Calculated properties

monoclinic hafnia, Ag interstitial (Ag_i), charge 0, spin 1/2, about C1 symmetry, nucleus: Hf with 7 O at 2.03 to 2.30 Å, 4.36 Å from the atom with the most spin | HSE06 (remark: hardly checked against measurements for such a metal; this charge is never the stable one; the orbital term is left out, and may be large; the isotropic part lacks core polarization) | isotropic ¹⁷⁷Hf hyperfine coupling a 38.0 MHz | axial ¹⁷⁷Hf hyperfine coupling b (A∥ = a + 2b) 1.06 MHz